PBE predicts that body-centered cubic molybdenum has a density of states within about 0.4 eV of the Fermi level of 0.650 states/eV per atom.
PBEsol gives the point defect Se_P in Pd5InP (space group P4/mmm) (1/4 substitution) a density of states within about 0.4 eV of the Fermi level of 0.259 states/eV per atom.